Formula & Space group & Case & Method & Remark & Result \\
\hline
ordered Cd$_{0.875}$Hg$_{0.125}$Se$_{0.875}$Te$_{0.125}$ & Cm & neutral vacancy on the cadmium sublattice (site 2 of 7), 32-site supercell & r2SCAN & - & average nearest-neighbor outward relaxation at the defect site -0.117 Å; displacement d$_{max}$ of the most displaced host atom 0.202 Å \\
Sc$_6$InGa$_5$ & Immm & neutral vacancy on the scandium sublattice (next to 6 Ga, 2 In and 6 Sc), 24-site supercell & r2SCAN & - & average nearest-neighbor outward relaxation at the defect site -0.120 Å; displacement d$_{max}$ of the most displaced host atom 0.471 Å \\
Ta$_3$W$_2$ & I4/mmm & neutral antisite tantalum on the tungsten sublattice, 25-site supercell & r2SCAN & - & average nearest-neighbor outward relaxation at the defect site 0.029 Å; displacement d$_{max}$ of the most displaced host atom 0.032 Å \\
VHf2TaC4 & R-3m & neutral V vacancy, 32-atom cell & r2SCAN & - & average nearest-neighbor outward relaxation at the defect site 0.079 Å; displacement d$_{max}$ of the most displaced host atom 0.084 Å \\
ordered In$_{0.5}$Ga$_{0.5}$MnO$_3$ & R3 & neutral vacancy on the indium sublattice, 40-site supercell & r2SCAN & - & average nearest-neighbor outward relaxation at the defect site 0.140 Å; displacement d$_{max}$ of the most displaced host atom 0.285 Å \\
Yb4Rh7As6 & Im-3m & neutral Yb vacancy, 34-atom cell & PBEsol & - & average nearest-neighbor outward relaxation at the defect site -0.064 Å; displacement d$_{max}$ of the most displaced host atom 0.092 Å \\
BaY$_2$O$_4$ & Cmcm & neutral vacancy on the yttrium sublattice, 28-site supercell & r2SCAN & - & average nearest-neighbor outward relaxation at the defect site 0.239 Å; displacement d$_{max}$ of the most displaced host atom 0.556 Å \\
ordered Cd$_{0.125}$Zn$_{0.875}$Se$_{0.25}$Te$_{0.75}$ & Pmm2 & neutral vacancy on the tellurium sublattice (site 3 of 4), 32-site supercell & r2SCAN & - & average nearest-neighbor outward relaxation at the defect site -0.248 Å; displacement d$_{max}$ of the most displaced host atom 1.616 Å \\
MgZn$_5$SSe$_5$ & Cm & neutral vacancy on the selenium sublattice (site 3 of 5), 36-site supercell & r2SCAN & - & average nearest-neighbor outward relaxation at the defect site -0.268 Å; displacement d$_{max}$ of the most displaced host atom 0.672 Å \\
MgCdZn2O4 & I-4 & neutral Mg vacancy, 32-atom cell & HSE06 & - & average nearest-neighbor outward relaxation at the defect site 0.403 Å; displacement d$_{max}$ of the most displaced host atom 0.406 Å \\
Ba$_3$YSb$_3$ & C2/c & neutral vacancy on the antimony sublattice (next to 6 Ba and 1 Y), 28-site supercell & r2SCAN & - & average nearest-neighbor outward relaxation at the defect site 0.000 Å; displacement d$_{max}$ of the most displaced host atom 0.197 Å \\
Y$_2$Pt$_3$CuGe$_4$ & P-4m2 & neutral antisite yttrium on the platinum sublattice (5-fold site), 30-site supercell & r2SCAN & - & average nearest-neighbor outward relaxation at the defect site 0.246 Å; displacement d$_{max}$ of the most displaced host atom 0.796 Å \\
Ca$_2$Rh$_3$PtSn$_4$ & P-4m2 & neutral vacancy on the rhodium sublattice (5-fold site), 30-site supercell & r2SCAN & - & average nearest-neighbor outward relaxation at the defect site -0.059 Å; displacement d$_{max}$ of the most displaced host atom 0.108 Å \\
YSc$_2$AlN$_4$ & C2/m & neutral vacancy on the scandium sublattice, 32-site supercell & r2SCAN & - & average nearest-neighbor outward relaxation at the defect site 0.174 Å; displacement d$_{max}$ of the most displaced host atom 0.278 Å \\
NaCaCoH6 & F-43m & neutral Ca vacancy, 36-atom cell & r2SCAN & - & average nearest-neighbor outward relaxation at the defect site 0.075 Å; displacement d$_{max}$ of the most displaced host atom 0.098 Å \\
CoAgCu$_6$ & P4/mmm & neutral antisite cobalt on the silver sublattice, 32-site supercell & r2SCAN & - & average nearest-neighbor outward relaxation at the defect site -0.058 Å; displacement d$_{max}$ of the most displaced host atom 0.068 Å \\
MgAg$_2$SiS$_4$ & I-42m & neutral vacancy on the magnesium sublattice, 32-site supercell & r2SCAN & - & average nearest-neighbor outward relaxation at the defect site -0.171 Å; displacement d$_{max}$ of the most displaced host atom 0.207 Å \\
PtCu5Zn6 & Immm & neutral Cu-on-Zn antisite (next to 7 Cu, 1 Pt and 4 Zn), 36-atom cell & PBEsol & - & average nearest-neighbor outward relaxation at the defect site -0.019 Å; displacement d$_{max}$ of the most displaced host atom 0.045 Å \\
Ta$_6$W$_5$Al & C2/m & neutral vacancy on the tantalum sublattice (next to 2 Al, 6 Ta and 6 W), 24-site supercell & r2SCAN & - & average nearest-neighbor outward relaxation at the defect site -0.040 Å; displacement d$_{max}$ of the most displaced host atom 0.184 Å \\
ordered Ta$_{0.5}$Nb$_{0.5}$MoC & P3m1 & neutral vacancy on the molybdenum sublattice (site 2 of 2), 24-site supercell & r2SCAN & - & average nearest-neighbor outward relaxation at the defect site 0.019 Å; displacement d$_{max}$ of the most displaced host atom 0.094 Å \\
TiTaRu$_2$ & Cmmm & neutral vacancy on the tantalum sublattice (next to 8 Ru, 4 Ta and 2 Ti), 24-site supercell & r2SCAN & - & average nearest-neighbor outward relaxation at the defect site -0.022 Å; displacement d$_{max}$ of the most displaced host atom 0.085 Å \\
Ni$_3$CuAl$_4$ & Pmmm & neutral antisite nickel on the copper sublattice, 32-site supercell & r2SCAN & doubtful: the result may have an error that comes from the set-up or the analysis & average nearest-neighbor outward relaxation at the defect site -0.015 Å \\
ordered VTa$_{0.5}$Nb$_{0.5}$O$_4$ & Cmm2 & neutral vacancy on the vanadium sublattice (site 2 of 2), 24-site supercell & r2SCAN & - & average nearest-neighbor outward relaxation at the defect site 0.178 Å; displacement d$_{max}$ of the most displaced host atom 0.265 Å \\
Ba2LuIrO6 & Fm-3m & neutral O vacancy, 30-atom cell & r2SCAN & - & average nearest-neighbor outward relaxation at the defect site 0.029 Å; displacement d$_{max}$ of the most displaced host atom 0.134 Å \\